## Ta₂P₃Se₈ (Pbam, orthorhombic)
r2SCAN+rVV10 results
states at the Fermi level per eV per atom of its element (Ta 5d): 0.13
states at the Fermi level per eV per atom of its element (P 3p): 0.17
states at the Fermi level per eV per atom of its element (Se 4p): 0.28

## Na₂CuZnF₈ (Cmmm, orthorhombic)
r²SCAN results
states at the Fermi level per eV per atom of its element (Cu 3d): 0.77
states at the Fermi level per eV per atom of its element (Zn 3d): 0.67
states at the Fermi level per eV per atom of its element (F 2p): 0.40

## Pt₆Zn₅In (Immm, orthorhombic)
r²SCAN results
states at the Fermi level per eV per atom of its element (Pt 5d): 0.15
states at the Fermi level per eV per atom of its element (Zn 3d): 0.008
states at the Fermi level per eV per atom of its element (In 5s): 0.055
states at the Fermi level per eV per atom of its element (In 5p): 0.28

## FePd4Ag2 (R-3m)
r²SCAN results
states at the Fermi level per eV per atom of its element (Fe 3d): 0.87
states at the Fermi level per eV per atom of its element (Pd 4d): 0.63
states at the Fermi level per eV per atom of its element (Ag 4d): 0.043

## BaMgIn2Ga (I-4m2)
r²SCAN results
states at the Fermi level per eV per atom of its element (Ba 5d): 0.44
states at the Fermi level per eV per atom of its element (In 5s): 0.025
states at the Fermi level per eV per atom of its element (In 5p): 0.40
states at the Fermi level per eV per atom of its element (Ga 4s): 0.055
states at the Fermi level per eV per atom of its element (Ga 4p): 0.23

## La₅Mg₈Si₈ (C2/m, monoclinic)
r²SCAN results
states at the Fermi level per eV per atom of its element (La 5d): 0.69
states at the Fermi level per eV per atom of its element (La 4f): 0.048
states at the Fermi level per eV per atom of its element (Si 3p): 0.090

## HfNiRhPt (Pmmm, orthorhombic)
r²SCAN results
states at the Fermi level per eV per atom of its element (Hf 5d): 0.11
states at the Fermi level per eV per atom of its element (Ni 3d): 0.70
states at the Fermi level per eV per atom of its element (Rh 4d): 0.46
states at the Fermi level per eV per atom of its element (Pt 5d): 0.26

## FePt₁₅Zn₄ (P4/mmm, tetragonal)
r²SCAN results
states at the Fermi level per eV per atom of its element (Fe 3d): 0.44
states at the Fermi level per eV per atom of its element (Pt 5d): 0.84
states at the Fermi level per eV per atom of its element (Zn 3d): 0.018

## PdPt₄Au₂ (Cmmm, orthorhombic)
r²SCAN results
states at the Fermi level per eV per atom of its element (Pd 4d): 1.45
states at the Fermi level per eV per atom of its element (Pt 5d): 1.44
states at the Fermi level per eV per atom of its element (Au 5d): 0.13

## MnPd₆Sn (P4/mmm, tetragonal)
r²SCAN results
states at the Fermi level per eV per atom of its element (Mn 3d): 0.19
states at the Fermi level per eV per atom of its element (Pd 4d): 0.62
states at the Fermi level per eV per atom of its element (Sn 5s): 0.12
states at the Fermi level per eV per atom of its element (Sn 5p): 0.21

## Ca₂AgAuP₂ (P-6m2, hexagonal)
r²SCAN results
states at the Fermi level per eV per atom of its element (Ca 3d): 0.004
states at the Fermi level per eV per atom of its element (Ag 4d): 0.004
states at the Fermi level per eV per atom of its element (Au 5d): 0.008
states at the Fermi level per eV per atom of its element (P 3p): 0.020

## NdIr₂Si₂ (I4/mmm, tetragonal)
r²SCAN results
states at the Fermi level per eV per atom of its element (Nd 5d): 0.66
states at the Fermi level per eV per atom of its element (Ir 5d): 0.32
states at the Fermi level per eV per atom of its element (Si 3p): 0.21

## ScIrSb (Pnma, orthorhombic)
r²SCAN results
states at the Fermi level per eV per atom of its element (Sc 3d): 0.53
states at the Fermi level per eV per atom of its element (Ir 5d): 0.32
states at the Fermi level per eV per atom of its element (Sb 5s): 0.021
states at the Fermi level per eV per atom of its element (Sb 5p): 0.24

## Y₅Ge₄ (Cmce, orthorhombic)
r²SCAN results
states at the Fermi level per eV per atom of its element (Y 4d): 0.51
states at the Fermi level per eV per atom of its element (Ge 4s): 0.018
states at the Fermi level per eV per atom of its element (Ge 4p): 0.27

## La₆Sn₂SbTe₃ (C2/m, monoclinic)
r2SCAN+rVV10 results
states at the Fermi level per eV per atom of its element (La 5d): 0.35
states at the Fermi level per eV per atom of its element (La 4f): 0.049
states at the Fermi level per eV per atom of its element (Sn 5s): 0.001
states at the Fermi level per eV per atom of its element (Sn 5p): 0.12
states at the Fermi level per eV per atom of its element (Sb 5s): 0.001
states at the Fermi level per eV per atom of its element (Sb 5p): 0.054

## VW2Mo2 (R-3m)
r²SCAN results
states at the Fermi level per eV per atom of its element (V 3d): 0.59
states at the Fermi level per eV per atom of its element (W 5d): 0.29
states at the Fermi level per eV per atom of its element (Mo 4d): 0.31

## antiperovskite copper palladium nitride
r²SCAN results
states at the Fermi level per eV per atom of its element (Pd 4d): 0.054
states at the Fermi level per eV per atom of its element (Cu 3d): 0.033
states at the Fermi level per eV per atom of its element (N 2p): 0.044

## Ba₂InSn₃ (Cm, monoclinic)
r²SCAN results
states at the Fermi level per eV per atom of its element (Ba 5d): 0.46
states at the Fermi level per eV per atom of its element (In 5s): 0.069
states at the Fermi level per eV per atom of its element (In 5p): 0.45
states at the Fermi level per eV per atom of its element (Sn 5s): 0.024
states at the Fermi level per eV per atom of its element (Sn 5p): 0.30

## MgPdPt₂B (P4/mmm, tetragonal)
r²SCAN results
states at the Fermi level per eV per atom of its element (Pd 4d): 0.33
states at the Fermi level per eV per atom of its element (Pt 5d): 0.46
states at the Fermi level per eV per atom of its element (B 2p): 0.43

## CuAuBi (P-3m1, trigonal)
r2SCAN+rVV10 results
states at the Fermi level per eV per atom of its element (Cu 3d): 0.098
states at the Fermi level per eV per atom of its element (Au 5d): 0.076
states at the Fermi level per eV per atom of its element (Bi 6s): 0.026
states at the Fermi level per eV per atom of its element (Bi 6p): 0.51

## Ba₂AgAl₇ (P-4m2, tetragonal)
r²SCAN results
states at the Fermi level per eV per atom of its element (Ba 5d): 0.42
states at the Fermi level per eV per atom of its element (Ag 4d): 0.077
states at the Fermi level per eV per atom of its element (Al 3p): 0.31

## La₂Pd₄InSn (P-3m1, trigonal)
r²SCAN results
states at the Fermi level per eV per atom of its element (Sn 5p): 0.79

## Mg₂Pd₅Ag (Pbam, orthorhombic)
r²SCAN results
states at the Fermi level per eV per atom of its element (Pd 4d): 0.65
states at the Fermi level per eV per atom of its element (Ag 4d): 0.075

## half-Heusler ZrCoSn
r²SCAN results
states at the Fermi level per eV per atom of its element (Zr 4d): 0.94
states at the Fermi level per eV per atom of its element (Co 3d): 1.43
states at the Fermi level per eV per atom of its element (Sn 5s): 0.015
states at the Fermi level per eV per atom of its element (Sn 5p): 0.41

## BaCuZn (C2/m)
r²SCAN results
states at the Fermi level per eV per atom of its element (Ba 5d): 0.96
states at the Fermi level per eV per atom of its element (Cu 3d): 0.084
states at the Fermi level per eV per atom of its element (Zn 3d): 0.006

## MnNi₈Al₂ (C2/m, monoclinic)
r²SCAN results
states at the Fermi level per eV per atom of its element (Mn 3d): 0.31
states at the Fermi level per eV per atom of its element (Ni 3d): 0.70
states at the Fermi level per eV per atom of its element (Al 3p): 0.23

## Hf3ZnGa3 (C2/m)
r²SCAN results
states at the Fermi level per eV per atom of its element (Hf 5d): 0.73
states at the Fermi level per eV per atom of its element (Zn 3d): 0.018
states at the Fermi level per eV per atom of its element (Ga 4s): 0.009
states at the Fermi level per eV per atom of its element (Ga 4p): 0.13

## Hf₃Cu₄ (I4/mmm, tetragonal)
r²SCAN results
states at the Fermi level per eV per atom of its element (Hf 5d): 0.55
states at the Fermi level per eV per atom of its element (Cu 3d): 0.053

## Gd₃Pt₅ (P-62m, hexagonal)
r²SCAN results
states at the Fermi level per eV per atom of its element (Gd 5d): 0.43
states at the Fermi level per eV per atom of its element (Gd 4f): 0.024
states at the Fermi level per eV per atom of its element (Pt 5d): 0.15

## Sr₂Pt₃GaSi₄ (P-4m2, tetragonal)
r²SCAN results
states at the Fermi level per eV per atom of its element (Sr 4d): 0.33
states at the Fermi level per eV per atom of its element (Pt 5d): 0.21
states at the Fermi level per eV per atom of its element (Ga 4s): 0.070
states at the Fermi level per eV per atom of its element (Ga 4p): 0.17
states at the Fermi level per eV per atom of its element (Si 3p): 0.35

## Ca₂PtScO₆ (P2₁/c, monoclinic)
r²SCAN results
states at the Fermi level per eV per atom of its element (Ca 3d): 0.055
states at the Fermi level per eV per atom of its element (Pt 5d): 1.53
states at the Fermi level per eV per atom of its element (Sc 3d): 0.034
states at the Fermi level per eV per atom of its element (O 2p): 0.42

## CuBi₂ (C2/m, monoclinic)
r2SCAN+rVV10 results
states at the Fermi level per eV per atom of its element (Cu 3d): 0.10
states at the Fermi level per eV per atom of its element (Bi 6s): 0.027
states at the Fermi level per eV per atom of its element (Bi 6p): 0.47